Relaxed structures from a DFT study of the L10 TiAl(101) / 2.9 O atoms per nm² / L10 TiAl(101) junction

They can include metastable forms and reference structures, such as a clean host or a free molecule. Learned potentials proposed many of the starting structures, and made any amorphous part.

One of the parted halves (24 Al, 1 O and 26 Ti atoms), relaxed in r2SCAN with the first 20 atoms held:
51
Lattice="7.4861 0 0 -3.0761 9.2798 0 0 0 34" pbc="T T F"
Ti 4.132 0.443 6.5
Al 6.819 1.371 6.5
Ti 2.02 2.299 6.5
Al 4.707 3.227 6.5
Ti -0.093 4.155 6.5
Al 2.594 5.083 6.5
Ti 5.281 6.011 6.5
Al 0.482 6.939 6.5
Ti 3.169 7.867 6.5
Al -1.631 8.795 6.5
Al 5.763 0.169 8.812
Ti 0.964 1.097 8.812
Al 3.65 2.025 8.812
Ti 6.337 2.953 8.812
Al 1.538 3.881 8.812
Ti 4.225 4.809 8.812
Al -0.574 5.737 8.812
Ti 2.112 6.665 8.812
Al 4.799 7.593 8.812
Ti 0 8.521 8.812
Al 2.604 0.823 11.113
Ti 5.282 1.76 11.127
Al 0.478 2.68 11.122
Ti 3.173 3.616 11.13
Al 5.855 4.536 11.133
Ti 1.05 5.45 11.1
Al 3.74 6.401 11.131
Ti -1.055 7.313 11.107
Al 1.638 8.242 11.12
Ti 4.331 9.19 11.123
Ti 4.258 0.548 13.438
Ti 2.094 2.389 13.408
Ti 0.028 4.28 13.448
Al 2.698 5.201 13.444
Al 0.581 7.043 13.396
Al -1.524 8.891 13.418
Al 6.887 1.477 13.474
Al 4.792 3.342 13.467
Ti 5.386 6.126 13.461
Ti 3.285 8.03 13.472
Ti 1.018 1.189 15.655
Al 3.732 2.106 15.71
Ti 6.452 3.104 15.72
Ti 2.136 6.79 15.657
Ti 0.102 8.579 15.651
Al 1.715 3.994 15.764
Ti 4.357 4.924 15.784
Al 4.877 7.736 15.76
Ti 5.865 0.279 15.922
Al -0.477 5.856 15.906
O 5.922 4.618 16.814

One of the parted halves (20 Al and 20 Ti atoms), relaxed in r2SCAN with the first 20 atoms held:
40
Lattice="7.4861 0 0 -3.0761 9.2798 0 0 0 34" pbc="T T F"
Ti 4.132 0.443 6.5
Al 6.819 1.371 6.5
Ti 2.02 2.299 6.5
Al 4.707 3.227 6.5
Ti -0.093 4.155 6.5
Al 2.594 5.083 6.5
Ti 5.281 6.011 6.5
Al 0.482 6.939 6.5
Ti 3.169 7.867 6.5
Al -1.631 8.795 6.5
Al 5.763 0.169 8.812
Ti 0.964 1.097 8.812
Al 3.65 2.025 8.812
Ti 6.337 2.953 8.812
Al 1.538 3.881 8.812
Ti 4.225 4.809 8.812
Al -0.574 5.737 8.812
Ti 2.112 6.665 8.812
Al 4.799 7.593 8.812
Ti 0 8.521 8.812
Al 2.594 0.822 11.132
Ti 5.28 1.748 11.106
Al 0.481 2.677 11.133
Ti 3.169 3.606 11.108
Al 5.856 4.533 11.132
Ti 1.055 5.46 11.107
Al 3.741 6.39 11.134
Ti -1.057 7.318 11.107
Al 1.63 8.244 11.133
Ti 4.316 9.173 11.108
Ti 4.253 0.576 13.369
Ti 2.138 2.434 13.369
Ti 0.029 4.29 13.37
Ti 5.401 6.144 13.367
Ti 3.287 8.002 13.373
Al 6.946 1.515 13.483
Al 4.835 3.37 13.486
Al 2.721 5.227 13.486
Al 0.609 7.083 13.484
Al -1.502 8.938 13.485

One of the parted halves (30 Al, 2 O and 30 Ti atoms), relaxed in r2SCAN with the first 20 atoms held:
62
Lattice="7.4861 0 0 -3.0761 9.2798 0 0 0 34" pbc="T T F"
Ti 0.028 0.014 25.074
Al 2.715 0.942 25.074
Ti 5.402 1.87 25.074
Al 0.603 2.798 25.074
Ti 3.289 3.726 25.074
Al -1.51 4.654 25.074
Ti 1.177 5.582 25.074
Al 3.864 6.51 25.074
Ti -0.936 7.438 25.074
Al 1.751 8.366 25.074
Ti 4.346 0.668 27.386
Al -0.454 1.596 27.386
Ti 2.233 2.524 27.386
Al 4.92 3.452 27.386
Ti 0.121 4.38 27.386
Al 2.808 5.308 27.386
Ti -1.992 6.236 27.386
Al 0.695 7.163 27.386
Ti 3.382 8.091 27.386
Al -1.417 9.019 27.386
O 6.926 1.479 14.7
O 1.588 8.199 14.753
Ti 5.792 0.21 15.533
Ti 1.004 1.108 15.75
Al 3.629 2.085 15.834
Ti 6.374 2.991 15.764
Al 1.631 3.989 15.784
Al -0.59 5.688 15.826
Ti 0 8.51 15.836
Ti 2.08 6.721 15.904
Al 4.812 7.575 15.878
Ti 4.26 4.85 15.976
Ti 0.506 2.689 18.021
Al 2.612 0.815 18.127
Ti 5.317 1.836 18.118
Al 1.683 8.318 18.114
Ti 4.343 9.225 18.091
Al 3.181 3.612 18.168
Al 5.882 4.557 18.163
Al 1.102 5.444 18.161
Al 3.795 6.437 18.188
Ti -0.966 7.279 18.178
Ti 4.255 0.486 20.438
Al 6.956 1.515 20.413
Ti 2.156 2.403 20.384
Ti -0.018 4.279 20.389
Al -1.507 8.929 20.43
Al 4.829 3.34 20.47
Al 2.724 5.218 20.501
Ti 5.396 6.179 20.514
Al 0.619 7.047 20.462
Ti 3.319 7.996 20.482
Al 3.772 2.141 22.749
Al 1.661 4.001 22.742
Al 5.883 0.304 22.756
Ti 1.083 1.215 22.751
Ti -1.013 3.077 22.78
Ti 4.348 4.922 22.78
Al -0.444 5.848 22.764
Ti 2.233 6.8 22.774
Al 4.916 7.718 22.781
Ti 0.106 8.635 22.773

One of the parted halves (24 Al, 1 O and 26 Ti atoms), relaxed in r2SCAN with the first 20 atoms held:
51
Lattice="7.4861 0 0 -3.0761 9.2798 0 0 0 34" pbc="T T F"
Ti 4.132 0.443 6.5
Al 6.819 1.371 6.5
Ti 2.02 2.299 6.5
Al 4.707 3.227 6.5
Ti -0.093 4.155 6.5
Al 2.594 5.083 6.5
Ti 5.281 6.011 6.5
Al 0.482 6.939 6.5
Ti 3.169 7.867 6.5
Al -1.631 8.795 6.5
Al 5.763 0.169 8.812
Ti 0.964 1.097 8.812
Al 3.65 2.025 8.812
Ti 6.337 2.953 8.812
Al 1.538 3.881 8.812
Ti 4.225 4.809 8.812
Al -0.574 5.737 8.812
Ti 2.112 6.665 8.812
Al 4.799 7.593 8.812
Ti 0 8.521 8.812
Al 2.6 0.828 11.127
Ti 5.292 1.76 11.124
Al 0.487 2.675 11.135
Ti 3.174 3.62 11.124
Al 5.857 4.536 11.117
Ti 1.048 5.456 11.098
Al 3.736 6.401 11.119
Ti -1.06 7.313 11.109
Al 1.636 8.248 11.121
Ti 4.328 9.181 11.131
Al 4.803 3.343 13.44
Ti 0.013 4.282 13.437
Al 2.682 5.2 13.411
Ti 5.37 6.114 13.405
Al 0.572 7.045 13.411
Al -1.519 8.9 13.448
Ti 4.266 0.568 13.457
Al 6.906 1.469 13.491
Ti 2.131 2.429 13.456
Ti 3.274 8.02 13.479
Ti 1.034 1.214 15.725
Ti 6.458 3.073 15.721
Ti 4.249 4.931 15.673
Al -0.51 5.887 15.749
Ti 2.176 6.715 15.654
Ti 0.172 8.619 15.673
Ti 5.825 0.233 15.84
Al 3.796 2.147 15.766
Al 4.915 7.714 15.788
Al 1.643 3.984 15.91
O 0.523 2.725 16.787

One of the parted halves (26 Al, 1 O and 24 Ti atoms), relaxed in r2SCAN with the first 20 atoms held:
51
Lattice="7.4861 0 0 -3.0761 9.2798 0 0 0 34" pbc="T T F"
Ti 0.028 0.014 25.074
Al 2.715 0.942 25.074
Ti 5.402 1.87 25.074
Al 0.603 2.798 25.074
Ti 3.289 3.726 25.074
Al -1.51 4.654 25.074
Ti 1.177 5.582 25.074
Al 3.864 6.51 25.074
Ti -0.936 7.438 25.074
Al 1.751 8.366 25.074
Ti 4.346 0.668 27.386
Al -0.454 1.596 27.386
Ti 2.233 2.524 27.386
Al 4.92 3.452 27.386
Ti 0.121 4.38 27.386
Al 2.808 5.308 27.386
Ti -1.992 6.236 27.386
Al 0.695 7.163 27.386
Ti 3.382 8.091 27.386
Al -1.417 9.019 27.386
O 6.868 1.441 17.148
Ti 0.512 2.772 17.902
Al 3.167 3.718 18.064
Al 1.18 5.511 18.062
Al 3.849 6.488 18.141
Al 2.614 0.762 18.161
Ti 5.285 1.873 18.19
Al 5.794 4.577 18.164
Al 1.643 8.188 18.174
Ti 4.357 9.205 18.209
Ti -1.004 7.28 18.268
Al 6.947 1.523 20.43
Ti 2.112 2.383 20.369
Ti -0.03 4.244 20.359
Al 2.715 5.208 20.441
Ti 4.258 0.484 20.451
Al 4.782 3.354 20.466
Ti 5.407 6.169 20.546
Al 0.62 7.02 20.468
Ti 3.327 8.003 20.532
Al -1.49 8.907 20.469
Ti 1.077 1.214 22.748
Al 3.757 2.137 22.743
Al 1.652 3.993 22.725
Al 5.874 0.303 22.771
Ti -1.022 3.082 22.767
Ti 4.336 4.92 22.769
Al -0.438 5.831 22.769
Ti 2.243 6.79 22.765
Al 4.922 7.713 22.799
Ti 0.115 8.623 22.781

One of the parted halves (24 Al, 2 O and 26 Ti atoms), relaxed in r2SCAN with the first 20 atoms held:
52
Lattice="7.4861 0 0 -3.0761 9.2798 0 0 0 34" pbc="T T F"
Ti 4.132 0.443 6.5
Al 6.819 1.371 6.5
Ti 2.02 2.299 6.5
Al 4.707 3.227 6.5
Ti -0.093 4.155 6.5
Al 2.594 5.083 6.5
Ti 5.281 6.011 6.5
Al 0.482 6.939 6.5
Ti 3.169 7.867 6.5
Al -1.631 8.795 6.5
Al 5.763 0.169 8.812
Ti 0.964 1.097 8.812
Al 3.65 2.025 8.812
Ti 6.337 2.953 8.812
Al 1.538 3.881 8.812
Ti 4.225 4.809 8.812
Al -0.574 5.737 8.812
Ti 2.112 6.665 8.812
Al 4.799 7.593 8.812
Ti 0 8.521 8.812
Al 2.605 0.831 11.128
Ti 5.295 1.751 11.131
Al 0.49 2.679 11.134
Ti 3.178 3.611 11.119
Al 5.863 4.532 11.118
Ti 1.043 5.458 11.111
Al 3.736 6.405 11.115
Ti -1.061 7.32 11.101
Al 1.633 8.247 11.123
Ti 4.321 9.178 11.132
Ti 2.142 2.452 13.444
Al 4.831 3.333 13.438
Ti 0.03 4.288 13.445
Al 2.693 5.206 13.399
Ti 5.375 6.125 13.386
Al 0.558 7.057 13.417
Al -1.521 8.92 13.436
Ti 4.269 0.555 13.464
Al 6.913 1.467 13.486
Ti 3.263 7.999 13.469
Al 3.78 2.102 15.703
Ti 4.321 4.912 15.691
Ti 2.122 6.75 15.714
Al -2.555 7.737 15.676
Ti 0.126 8.607 15.701
Ti 1.061 1.248 15.764
Ti -0.997 3.066 15.775
Al 1.635 3.976 15.788
Al -0.551 5.868 15.773
Ti 5.86 0.221 15.991
O 2.715 5.183 16.695
O 6.948 1.52 16.831

One of the parted halves (26 Al and 24 Ti atoms), relaxed in r2SCAN with the first 20 atoms held:
50
Lattice="7.4861 0 0 -3.0761 9.2798 0 0 0 34" pbc="T T F"
Ti 0.028 0.014 25.074
Al 2.715 0.942 25.074
Ti 5.402 1.87 25.074
Al 0.603 2.798 25.074
Ti 3.289 3.726 25.074
Al -1.51 4.654 25.074
Ti 1.177 5.582 25.074
Al 3.864 6.51 25.074
Ti -0.936 7.438 25.074
Al 1.751 8.366 25.074
Ti 4.346 0.668 27.386
Al -0.454 1.596 27.386
Ti 2.233 2.524 27.386
Al 4.92 3.452 27.386
Ti 0.121 4.38 27.386
Al 2.808 5.308 27.386
Ti -1.992 6.236 27.386
Al 0.695 7.163 27.386
Ti 3.382 8.091 27.386
Al -1.417 9.019 27.386
Al 2.589 0.773 18.146
Ti 0.51 2.739 18.063
Al 3.19 3.698 18.124
Al 5.81 4.553 18.108
Al 1.184 5.542 18.084
Al 3.847 6.479 18.127
Al 1.68 8.254 18.089
Ti 5.318 1.818 18.242
Ti -1.006 7.277 18.259
Ti 4.358 9.249 18.261
Al 6.949 1.528 20.437
Ti 2.106 2.375 20.388
Ti -0.028 4.252 20.359
Al 2.716 5.207 20.446
Al 0.626 7.031 20.447
Ti 4.26 0.498 20.45
Al 4.792 3.351 20.46
Ti 5.4 6.164 20.525
Ti 3.324 8.004 20.508
Al -1.491 8.907 20.464
Al 3.758 2.138 22.749
Al 1.65 3.993 22.73
Al 5.876 0.301 22.768
Ti 1.076 1.208 22.762
Ti 6.46 3.083 22.774
Ti 4.337 4.922 22.764
Al -0.44 5.835 22.764
Ti 2.237 6.786 22.761
Al 4.918 7.71 22.792
Ti 0.115 8.622 22.779

One of the parted halves (30 Al, 2 O and 30 Ti atoms), relaxed in r2SCAN with the first 20 atoms held:
62
Lattice="7.4861 0 0 -3.0761 9.2798 0 0 0 34" pbc="T T F"
Ti 4.132 0.443 6.5
Al 6.819 1.371 6.5
Ti 2.02 2.299 6.5
Al 4.707 3.227 6.5
Ti -0.093 4.155 6.5
Al 2.594 5.083 6.5
Ti 5.281 6.011 6.5
Al 0.482 6.939 6.5
Ti 3.169 7.867 6.5
Al -1.631 8.795 6.5
Al 5.763 0.169 8.812
Ti 0.964 1.097 8.812
Al 3.65 2.025 8.812
Ti 6.337 2.953 8.812
Al 1.538 3.881 8.812
Ti 4.225 4.809 8.812
Al -0.574 5.737 8.812
Ti 2.112 6.665 8.812
Al 4.799 7.593 8.812
Ti 0 8.521 8.812
Al 2.589 0.824 11.117
Ti 5.274 1.756 11.09
Al 0.471 2.683 11.119
Ti 3.16 3.606 11.122
Al 5.858 4.532 11.125
Al 3.756 6.384 11.134
Ti -1.036 7.329 11.148
Al 1.638 8.248 11.099
Ti 4.327 9.179 11.103
Ti 1.08 5.478 11.159
Ti 4.212 0.594 13.416
Al 6.873 1.454 13.4
Ti 2.093 2.412 13.433
Al 4.775 3.336 13.417
Al 0.512 6.973 13.409
Ti 3.303 7.958 13.43
Al -1.565 8.882 13.421
Ti 0.022 4.288 13.471
Al 2.697 5.157 13.463
Ti 5.394 6.097 13.465
O 1.55 8.163 14.547
Ti 0.956 1.144 15.671
Ti 6.354 2.998 15.659
Ti 5.746 0.175 15.772
Al 3.642 2.069 15.761
Al 1.545 3.899 15.827
Ti 4.265 4.823 15.802
Al -0.559 5.734 15.815
Al 4.824 7.6 15.782
Ti -0.016 8.601 15.85
Ti 2.127 6.67 15.871
O 6.832 1.444 16.947
Ti 5.166 1.753 18.04
Ti 4.301 9.079 18.036
Al 3.028 3.588 18.105
Al 3.834 6.392 18.138
Ti -1.027 7.216 18.063
Al 2.48 0.786 18.172
Ti 0.362 2.638 18.187
Al 5.809 4.476 18.159
Al 1.055 5.396 18.17
Al 1.609 8.251 18.176

One of the parted halves (20 Al and 20 Ti atoms), relaxed in r2SCAN with the first 20 atoms held:
40
Lattice="7.4861 0 0 -3.0761 9.2798 0 0 0 34" pbc="T T F"
Ti 0.028 0.014 25.074
Al 2.715 0.942 25.074
Ti 5.402 1.87 25.074
Al 0.603 2.798 25.074
Ti 3.289 3.726 25.074
Al -1.51 4.654 25.074
Ti 1.177 5.582 25.074
Al 3.864 6.51 25.074
Ti -0.936 7.438 25.074
Al 1.751 8.366 25.074
Ti 4.346 0.668 27.386
Al -0.454 1.596 27.386
Ti 2.233 2.524 27.386
Al 4.92 3.452 27.386
Ti 0.121 4.38 27.386
Al 2.808 5.308 27.386
Ti -1.992 6.236 27.386
Al 0.695 7.163 27.386
Ti 3.382 8.091 27.386
Al -1.417 9.019 27.386
Al 6.901 1.448 20.402
Al 4.79 3.304 20.403
Al 2.677 5.161 20.402
Al 0.565 7.016 20.404
Al -1.548 8.872 20.401
Ti 4.22 0.531 20.513
Ti 2.111 2.386 20.513
Ti -0.002 4.242 20.516
Ti 5.37 6.098 20.516
Ti 3.26 7.952 20.515
Al 5.883 0.289 22.752
Ti 1.084 1.217 22.778
Al 3.771 2.144 22.752
Ti 6.459 3.073 22.779
Al 1.659 4 22.753
Ti 4.346 4.93 22.779
Al -0.455 5.856 22.753
Ti 2.233 6.785 22.779
Al 4.92 7.713 22.753
Ti 0.122 8.641 22.779

One of the parted halves (24 Al, 2 O and 26 Ti atoms, net moment 10 μB), relaxed in r2SCAN with the first 20 atoms held:
52
Lattice="7.4861 0 0 -3.0761 9.2798 0 0 0 34" pbc="T T F"
Ti 4.132 0.443 6.5
Al 6.819 1.371 6.5
Ti 2.02 2.299 6.5
Al 4.707 3.227 6.5
Ti -0.093 4.155 6.5
Al 2.594 5.083 6.5
Ti 5.281 6.011 6.5
Al 0.482 6.939 6.5
Ti 3.169 7.867 6.5
Al -1.631 8.795 6.5
Al 5.763 0.169 8.812
Ti 0.964 1.097 8.812
Al 3.65 2.025 8.812
Ti 6.337 2.953 8.812
Al 1.538 3.881 8.812
Ti 4.225 4.809 8.812
Al -0.574 5.737 8.812
Ti 2.112 6.665 8.812
Al 4.799 7.593 8.812
Ti 0 8.521 8.812
Al 2.611 0.83 11.108
Ti 5.288 1.761 11.131
Al 0.483 2.682 11.115
Ti 3.183 3.627 11.127
Al 5.865 4.543 11.123
Ti 1.06 5.465 11.11
Al 3.747 6.413 11.128
Ti -1.045 7.321 11.119
Al 1.641 8.249 11.131
Ti 4.333 9.193 11.132
Ti 2.122 2.42 13.39
Ti 0.057 4.303 13.432
Al 2.727 5.229 13.449
Ti 5.405 6.146 13.433
Al 0.602 7.066 13.444
Al -1.508 8.917 13.426
Ti 4.264 0.575 13.459
Al 6.907 1.497 13.48
Al 4.828 3.373 13.461
Ti 3.291 8.036 13.478
Ti 1.108 1.296 15.652
Al 3.81 2.21 15.679
Ti -0.946 3.171 15.712
Ti 2.206 6.805 15.735
Al -2.523 7.803 15.705
Ti 0.127 8.65 15.736
Al 1.778 4.06 15.758
Ti 4.419 4.99 15.773
Al -0.447 5.896 15.789
Ti 5.911 0.338 15.912
O -1.495 4.689 16.791
O 1.722 8.348 16.767

One of the parted halves (26 Al and 24 Ti atoms, net moment 11.1 μB), relaxed in r2SCAN with the first 20 atoms held:
50
Lattice="7.4861 0 0 -3.0761 9.2798 0 0 0 34" pbc="T T F"
Ti 0.028 0.014 25.074
Al 2.715 0.942 25.074
Ti 5.402 1.87 25.074
Al 0.603 2.798 25.074
Ti 3.289 3.726 25.074
Al -1.51 4.654 25.074
Ti 1.177 5.582 25.074
Al 3.864 6.51 25.074
Ti -0.936 7.438 25.074
Al 1.751 8.366 25.074
Ti 4.346 0.668 27.386
Al -0.454 1.596 27.386
Ti 2.233 2.524 27.386
Al 4.92 3.452 27.386
Ti 0.121 4.38 27.386
Al 2.808 5.308 27.386
Ti -1.992 6.236 27.386
Al 0.695 7.163 27.386
Ti 3.382 8.091 27.386
Al -1.417 9.019 27.386
Al 2.563 0.742 18.125
Ti 0.469 2.72 18.073
Al 3.133 3.638 18.091
Al 5.75 4.526 18.084
Al 1.137 5.487 18.059
Al 3.78 6.405 18.13
Al 1.621 8.199 18.09
Ti 5.263 1.769 18.229
Ti -1.065 7.229 18.276
Ti 4.305 9.167 18.264
Ti 4.248 0.474 20.446
Al 6.932 1.499 20.427
Ti 2.096 2.36 20.405
Al 4.761 3.33 20.445
Ti -0.056 4.228 20.355
Al 2.681 5.17 20.434
Al 0.607 6.996 20.444
Ti 5.379 6.15 20.52
Ti 3.311 7.972 20.497
Al -1.505 8.891 20.466
Al 1.643 3.99 22.731
Al 5.877 0.297 22.769
Ti 1.077 1.211 22.759
Al 3.758 2.131 22.75
Ti 6.456 3.077 22.764
Ti 4.33 4.911 22.762
Al -0.448 5.834 22.767
Ti 2.234 6.783 22.765
Al 4.92 7.709 22.797
Ti 0.111 8.618 22.777
